Simulation summary

Within r²SCAN, orthorhombic Bi4NbO8Br (space group No. 60) is found to have a niobium electric field gradient (Vzz) of 5.45 ×10²¹ V/m², a (Vxx − Vyy)/Vzz at the Nb site of 0.24, a magnitude of the Nb quadrupole coupling constant of 42.2 MHz, a highest nuclear quadrupole resonance frequency of niobium of 6.99 MHz, a bromine electric field gradient (Vzz) of 3.89 ×10²¹ V/m² and a (Vxx − Vyy)/Vzz at the Br site of 0.27.

Within r2SCAN+rVV10, monoclinic C12H13NOS (space group No. 4) is found to have a nearest-neighbour bond length d(C–H) of 1.08 Å, a nearest-neighbour bond length d(C–O) of 1.21 Å, a nearest-neighbour bond length d(C–N) of 1.36 Å, a dNN(C–C) of 1.39 Å and a nearest-neighbour bond length d(C–S) of 1.64 Å.